{"formula": "Ga3AlSeTe5", "sg": "Cm", "xc": "HSE06 hybrid DFT", "formation energy [eV atom⁻¹]": -0.5}
{"formula": "Mg2CuGa8", "sg": "Cmmm", "case": "Si(Ga) defect (site 1 of 3), 1 in 24", "xc": "r2SCAN meta-GGA", "substitutional energy [eV]": 0.7}
{"formula": "K2Pb2Ge2O7", "sg": "P-3", "case": "V(O)⁰ defect (4-fold site), 26-atom cell, from the pure elements", "xc": "HSE06 hybrid DFT", "defect formation energy [eV]": 3.5}
{"formula": "Al3PAsSb", "sg": "P1", "case": "neutral P vacancy (site 1 of 2), 48-atom cell, from the pure elements", "xc": "TPSS", "remark": "doubtful: it includes the strain energy of another functional's geometry", "defect formation energy [eV]": 4.0}